We ran LDA on an Au-on-Mg substitution (Au(Mg)) in SrMg₂In₉ in No. 123 (1 in 8) (remark: doubtful: it includes the strain energy of another functional's geometry) and found that its ΔE_sub is 0.40 eV.

We ran vdW-DF-C09 on RuIr₂Si₂ in No. 164 and found that its density of electronic states g(E) within roughly 0.2 eV on either side of the Fermi level is 0.547 states/eV per atom.